Q: What does r²SCAN give for the zinc-blende SiGe (110) surface (F-43m, No. 216) (9.9 Å slab, dangling bonds saturated with H) (remark: doubtful: it includes the strain energy of another functional's geometry)?
A: The surface energy relative to the bulk and H2 molecules is 0.229 J/m².